Simulation summary

| Compound | Symmetry | System | Theory | Remark | Result |
|---|---|---|---|---|---|
| ScPbIO6 | P312, trigonal | - | LDA | doubtful: it includes the strain energy of another functional's geometry | formation energy -1.7 eV/atom |
| Y2PtCu | Amm2, orthorhombic | - | HISS | - | density of states N(E) averaged over approximately EF ± 0.2 eV 0.471 states/eV per atom; mean carrier speed at the Fermi energy 5.169 10⁵ m/s |
| Y4FeRuNi2 | I4/mmm, tetragonal | ε_biax = -2.25% in the (110) plane | r²SCAN | - | lowest zone-center optical phonon frequency (negative if imaginary) 86.30 1/cm |
| LiMgGaO3 | Imm2, orthorhombic | - | GGA-PBEsol | - | formation energy -2.3 eV/atom |
| ordered Ba0.5Ca0.5AgAs | P-3m1, trigonal | - | GGA-PBEsol | - | bulk elastic modulus 56 GPa |
| NaLi4NBr2 | R-3m | - | PBEsol+D3(BJ) | - | V/N 16 A^3/atom |
| PtNi2Zn | I-4m2, tetragonal | - | rMS-RPBEl | - | formation energy -0.2 eV/atom |
| Zr3ZnGa3Ge2 | P-62m, hexagonal | - | rSCAN | doubtful: it includes the strain energy of another functional's geometry | formation energy -0.5 eV/atom |